compound & symmetry & method & states at Fermi level with spin-orbit coupling [per eV per atom] \\
\hline
WMoCo$_6$ & P$\bar{6}$m2 & r²SCAN & 0.66 \\
MgZr$_2$Sn & I4/mmm & r²SCAN & 0.53 \\